* a-InGaZnO4 model prepared by cooling at 270 K/ps, O atom (bonded to 3 In and 1 Zn; 3.77 Å from the defect) at an O vacancy (charge +2; the missing O was bonded to 1 In and 3 Zn; nearest metals Zn at 1.9 Å, Zn at 2.1 Å, In at 2.6 Å, Zn at 2.9 Å and Ga at 3.3 Å): HSE06 on r2SCAN geometries (remark: such values missed their lab check; a learned potential made the glass; includes a lasting rearrangement of the glass) C_Q(¹⁷O) 1.94 MHz
* amorphous phase of In-Ga-Zn-O with 2:1:2 cation stoichiometry, O atom (neighbours Zn at 1.94 Å (which has 3 O), In at 2.13 Å (4 O), In at 2.16 Å (5 O), In at 2.37 Å (5 O); 2.38 Å from the defect) at an O vacancy holding one H (charge +1; as H on metal; the missing O was bonded to 3 In and 1 Zn; nearest metals Zn at 1.8 Å, In at 2.2 Å, In at 2.4 Å, In at 2.6 Å and In at 3.2 Å): HSE06 on r2SCAN geometries (remark: such values missed their lab check; a learned potential made the glass; the sign means little, as η is near 1) C_Q(¹⁷O) 1.59 MHz, electric field gradient asymmetry parameter 0.96
* amorphous In-Ga-Zn oxide (In:Ga:Zn = 1:1:4), O atom (bonded to 2 In and 2 Zn at 2.02 to 2.30 Å), defect-free, quenched sample 2: LAK on r2SCAN geometries (remark: such values missed their lab check; a learned potential made the glass; the sign means little, as η is near 1) C_Q(¹⁷O) 3.06 MHz
* amorphous phase of In-Ga-Zn-O with 3:1:1 cation stoichiometry, O atom (bonded to 2 In and 2 Zn at 2.08 to 2.13 Å), sample 4, generated by quenching, no defect introduced: r²SCAN (remark: such values missed their lab check; a learned potential made the glass) C_Q(¹⁷O) 4.26 MHz, electric field gradient asymmetry parameter 0.05
* amorphous phase of In-Ga-Zn-O with 5:1:3 cation stoichiometry, O atom (bonded to 1 In, 1 Ga and 2 Zn; to 2 In and 1 Ga without the defect; 3.41 Å from the defect) at interstitial H (charge -1; as a hydroxyl; nearest metals In at 2.5 Å, In at 2.6 Å, In at 2.6 Å, In at 2.7 Å and Zn at 3.4 Å): HSE06 on r2SCAN geometries (remark: such values missed their lab check; a learned potential made the glass; it may ionize in a larger cell; metals trap two of the electrons, and in HSE06 such forms are almost never as stable as charge +1; includes a lasting rearrangement of the glass) C_Q(¹⁷O) -3.16 MHz
* amorphous phase of In-Ga-Zn-O with 3:1:2 cation stoichiometry, O atom (bonded to 1 In, 1 Ga and 1 Zn at 1.84 to 2.13 Å), sample 2, generated by quenching, no defect introduced: r²SCAN (remark: such values missed their lab check; a learned potential made the glass; the sign means little, as η is near 1) C_Q(¹⁷O) 5.10 MHz, electric field gradient asymmetry parameter 0.98
* amorphous In-Ga-Zn oxide (In:Ga:Zn = 5:1:6), O atom (bonded to 2 In, 1 Ga and 1 Zn at 1.95 to 2.33 Å), defect-free, quenched sample 2: LAK on r2SCAN geometries (remark: such values missed their lab check; a learned potential made the glass) C_Q(¹⁷O) -0.94 MHz
* amorphous phase of In-Ga-Zn-O with 2:1:1 cation stoichiometry, O atom (bonded to 3 In and 1 Zn; 3.66 Å from the defect) at an O vacancy holding one H (charge -1; as H on metal; the missing O was bonded to 2 In and 1 Ga; nearest metals Ga at 1.5 Å, In at 1.7 Å, In at 2.3 Å, Ga at 3.8 Å and In at 3.9 Å): LAK on r2SCAN geometries (remark: such values missed their lab check; a learned potential made the glass; metals trap two of the electrons, and in HSE06 such forms are almost never as stable as charge +1; the sign means little, as η is near 1) C_Q(¹⁷O) -2.88 MHz
* indium zinc oxide (amorphous, 1 In per 5 Zn), O atom (bonded to 4 Zn; to 5 Zn without the defect; 2.98 Å from the defect) at an O vacancy (charge 0; the missing O was bonded to 4 Zn; nearest metals Zn at 1.4 Å, Zn at 1.7 Å, Zn at 2.1 Å, Zn at 2.5 Å and Zn at 3.6 Å): HSE06 on r2SCAN geometries (remark: such values missed their lab check; a learned potential made the glass) C_Q(¹⁷O) -3.09 MHz
* amorphous phase of In-Ga-Zn-O with 1:1:2 cation stoichiometry, O atom (bonded to 2 In and 1 Ga at 1.89 to 2.11 Å), sample 3, generated by quenching, no defect introduced: LAK on r2SCAN geometries (remark: such values missed their lab check; a learned potential made the glass) C_Q(¹⁷O) 5.25 MHz
* amorphous phase of In-Ga-Zn-O with 2:3:1 cation stoichiometry, O atom (bonded to 2 In, 1 Ga and 1 Zn; 3.38 Å from the defect) at interstitial H (charge -1; as a hydroxyl; nearest metals Zn at 2.5 Å, Ga at 2.5 Å, Ga at 2.6 Å, Ga at 2.8 Å and Ga at 3.2 Å): LAK on r2SCAN geometries (remark: such values missed their lab check; a learned potential made the glass; metals trap two of the electrons, and in HSE06 such forms are almost never as stable as charge +1) C_Q(¹⁷O) -2.34 MHz
* indium gallium oxide (amorphous, 2 In per 1 Ga), O atom (bonded to 2 In and 2 Ga; 2.93 Å from the defect) at an O vacancy (charge +2; the missing O was bonded to 2 In and 2 Ga; nearest metals Ga at 2.2 Å, In at 2.6 Å, In at 2.7 Å, Ga at 2.7 Å and Ga at 3.4 Å): LAK on r2SCAN geometries (remark: such values missed their lab check; a learned potential made the glass) C_Q(¹⁷O) -2.83 MHz
* amorphous phase of In-Ga-Zn-O with 3:2:1 cation stoichiometry, O atom (bonded to 3 In; to 3 In and 1 Ga without the defect; 3.53 Å from the defect) at interstitial H (charge -1; as a hydroxyl; nearest metals In at 2.6 Å, In at 2.7 Å, In at 2.9 Å, In at 2.9 Å and Ga at 3.2 Å): r²SCAN (remark: such values missed their lab check; a learned potential made the glass; it may ionize in a larger cell; metals trap two of the electrons, and in HSE06 such forms are almost never as stable as charge +1) C_Q(¹⁷O) -3.41 MHz, electric field gradient asymmetry parameter 0.72
* amorphous phase of In-Ga-Zn-O with 4:2:3 cation stoichiometry, O atom (bonded to 3 In; 3.48 Å from the defect) at an O vacancy (charge +2; the missing O was bonded to 2 In, 1 Ga and 1 Zn; nearest metals Ga at 2.1 Å, In at 2.4 Å, In at 2.5 Å, Zn at 2.7 Å and In at 3.0 Å): HSE06 on r2SCAN geometries (remark: such values missed their lab check; a learned potential made the glass) C_Q(¹⁷O) 5.87 MHz
* amorphous phase of In-Ga-Zn-O with 1:2:1 cation stoichiometry, O atom (of a hydroxyl; neighbours Ga at 1.92 Å (which has 5 O), Zn at 2.07 Å (5 O); H at 0.971 Å; 0.97 Å from the defect) at interstitial H (charge -1; as a hydroxyl; nearest metals Ga at 2.4 Å, Zn at 2.5 Å, Zn at 2.5 Å, In at 2.6 Å and Ga at 2.8 Å): LAK on r2SCAN geometries (remark: such values missed their lab check; a learned potential made the glass; metals trap two of the electrons, and in HSE06 such forms are almost never as stable as charge +1; the sign means little, as η is near 1) C_Q(¹⁷O) 6.85 MHz, electric field gradient asymmetry parameter 0.91
* amorphous phase of In-Ga-Zn-O with 1:3:6 cation stoichiometry, O atom (bonded to 1 In, 1 Ga and 1 Zn at 1.85 to 2.12 Å), sample 3, generated by quenching, no defect introduced: r²SCAN (remark: such values missed their lab check; a learned potential made the glass) C_Q(¹⁷O) 5.68 MHz, electric field gradient asymmetry parameter 0.60